Simulation summary

Si solute at the Cu Σ5(310)[001] STGB (fcc), 1.24 solute atoms per nm² | RPBE (remark: the same calculation in r2SCAN missed its lab check) | lowest segregation energy E_seg,min with respect to the most stable solute site in bulk Cu (negative if bound): -0.31 eV